First-principles data

HSE06 on r2SCAN geometries gives an O atom (bonded to 4 In; 2.92 Å from the defect) at an O vacancy (charge +2; the missing O was bonded to 1 In, 1 Ga and 2 Zn; nearest metals Zn at 1.9 Å, In at 2.4 Å, Zn at 2.8 Å, Ga at 2.8 Å and Ga at 3.6 Å) in a-In–Ga–Zn–O with cation ratio In:Ga:Zn = 2:1:1 (remark: such values missed their lab check; a learned potential made the glass; includes a lasting rearrangement of the glass) a ¹⁷O quadrupolar coupling constant C_Q of -3.26 MHz.
r2SCAN gives an O atom (bonded to 1 In, 1 Ga and 1 Zn; to 1 In, 1 Ga and 2 Zn without the defect; 3.14 Å from the defect) at interstitial H (charge +1; as a hydroxyl; nearest metals Zn at 2.2 Å, Zn at 2.5 Å, Zn at 2.5 Å, In at 2.7 Å and Zn at 3.1 Å) in amorphous In-Ga-Zn oxide (In:Ga:Zn = 1:1:2) (remark: such values missed their lab check; a learned potential made the glass) a ¹⁷O quadrupolar coupling constant C_Q of 4.00 MHz and a η_Q of 0.25.
LAK on r2SCAN geometries gives an O atom (bonded to 2 In and 1 Ga; 2.68 Å from the defect) at an O vacancy holding one H (charge -1; as H on metal; the missing O was bonded to 3 In and 1 Ga; nearest metals Ga at 1.6 Å, In at 2.2 Å, In at 2.4 Å, In at 2.5 Å and Ga at 3.4 Å) in a-In–Ga–Zn–O with cation ratio In:Ga:Zn = 2:1:2 (remark: such values missed their lab check; a learned potential made the glass; the structure isn't a minimum in HSE06; it may ionize in a larger cell; metals trap two of the electrons, and in HSE06 such forms are almost never as stable as charge +1) a ¹⁷O quadrupolar coupling constant C_Q of 5.06 MHz.
LAK on r2SCAN geometries gives an O atom (neighbours Zn at 1.89 Å (which has 4 O), In at 2.06 Å (5 O), In at 2.14 Å (5 O), In at 2.52 Å (6 O); 3.4 Å from the defect) at an O vacancy (charge 0; the missing O was bonded to 2 In, 1 Ga and 1 Zn; nearest metals In at 1.5 Å, In at 1.7 Å, Ga at 2.3 Å, Zn at 2.9 Å and Ga at 3.4 Å) in amorphous In-Ga-Zn oxide (In:Ga:Zn = 3:1:2) (remark: such values missed their lab check; a learned potential made the glass; includes a lasting rearrangement of the glass; the sign means little, as η is near 1) a ¹⁷O quadrupolar coupling constant C_Q of 2.10 MHz and a η_Q of 0.98.
r2SCAN gives an O atom (neighbours Ga at 1.89 Å (which has 4 O), Ga at 1.94 Å (5 O), Zn at 1.99 Å (3 O), Zn at 2.18 Å (4 O); 2.5 Å from the defect) at an O vacancy (charge 0; the missing O was bonded to 1 Ga and 3 Zn; nearest metals Zn at 1.5 Å, Ga at 1.7 Å, Zn at 1.8 Å, Zn at 2.5 Å and Ga at 3.3 Å) in amorphous Ga-Zn oxide (Ga:Zn = 1:1) (remark: such values missed their lab check; a learned potential made the glass) a ¹⁷O quadrupolar coupling constant C_Q of 2.66 MHz and a η_Q of 0.53.
HSE06 on r2SCAN geometries gives an O atom (bonded to 3 In and 1 Zn; 3.94 Å from the defect) at interstitial H (charge -1; as a hydroxyl; nearest metals In at 2.6 Å, In at 2.7 Å, In at 3.0 Å, Zn at 3.0 Å and In at 3.2 Å) in amorphous In-Ga-Zn oxide (In:Ga:Zn = 4:2:3) (remark: such values missed their lab check; a learned potential made the glass; metals trap two of the electrons, and in HSE06 such forms are almost never as stable as charge +1) a ¹⁷O quadrupolar coupling constant C_Q of -3.52 MHz.
r2SCAN with semicore states predicts that an O atom (bonded to 2 In, 1 Ga and 1 Zn at 1.90 to 2.19 Å) in amorphous InGaZnO4 generated with a cooling rate of 3 K/ps (defect-free, quenched sample 3) (remark: such values missed their lab check; a learned potential made the glass; the sign means little, as η is near 1) has a ¹⁷O quadrupolar coupling constant C_Q of -2.17 MHz.
LAK on r2SCAN geometries gives an O atom (bonded to 4 Zn; 3.74 Å from the defect) at interstitial H (charge +1; as a hydroxyl; nearest metals Zn at 2.3 Å, Zn at 2.4 Å, Zn at 2.4 Å, Zn at 2.6 Å and Zn at 2.7 Å) in a-In–Ga–Zn–O with cation ratio In:Ga:Zn = 1:1:4 (remark: such values missed their lab check; a learned potential made the glass; includes a lasting rearrangement of the glass) a ¹⁷O quadrupolar coupling constant C_Q of -2.06 MHz.